AlNi15Ge4 [P4/mmm, #123] / r2SCAN / DOS(EF) 0.53 per eV per atom
SnVTa [Cmcm, #63] / r2SCAN / DOS(EF) 0.58 per eV per atom
MoNiPt2 [I4/mmm] / r2SCAN / DOS(EF) 0.69 per eV per atom
Sr2BaAs6 [Cmmm, #65] / r²SCAN+rVV10 / DOS(EF) 0.30 per eV per atom
Hf8NiIr3 [C222] / r2SCAN / DOS(EF) 0.93 per eV per atom
Pd6TaHf [P63/mmc, #194] / r2SCAN / DOS(EF) 0.30 per eV per atom
Ti6PtTe2 [P-62m] / r2SCAN / DOS(EF) 0.61 per eV per atom
AlZn5Zr6 [Immm, #71] / r2SCAN / DOS(EF) 0.54 per eV per atom
IrRhNiFe [Pmm2, #25] / r2SCAN / DOS(EF) 0.67 per eV per atom
Co8Nb3Zr [P3m1, #156] / r2SCAN / DOS(EF) 0.83 per eV per atom
HfCuGa5 [P4/mmm] / r2SCAN / DOS(EF) 0.30 per eV per atom
HgCuPbO4 [Imma, #74] / r²SCAN+U / DOS(EF) 0.013 per eV per atom
SrCoGa5 [P4/mmm] / r2SCAN / DOS(EF) 0.33 per eV per atom
AlCuY [Pnma, #62] / r2SCAN / DOS(EF) 0.62 per eV per atom
Al8Mn4Er [I4/mmm, #139] / r2SCAN / DOS(EF) 0.28 per eV per atom
Zn11CaSi [C2/m, #12] / r2SCAN / DOS(EF) 0.21 per eV per atom